Simulation summary

Q: What does r²SCAN+rVV10 give for ThZr3Te in I4/mmm?
A: The density is 8.28 g/cm³, the cohesive energy is 5.84 eV/atom and the states at Fermi level is 0.85 per eV per atom.

Q: What does DFT-PBE give for PbRhY(10-10) surface in P-62m?
A: The surface energy is 1.07 J/m2.

Q: What does DFT-HSE06 give for Be2BaN2 in I4/mcm?
A: The calculated least direct gap is 2.38 eV.

Q: What does r²SCAN+rVV10 give for BPSe4 in I-4?
A: The net magnetic moment is 0.00 μB/atom.